Computed values

Ca$_2$PbBiO$_6$ in R3 was studied in r²SCAN, where its density of states within about 0.2 eV of the Fermi energy equals 0.188 states/eV per atom.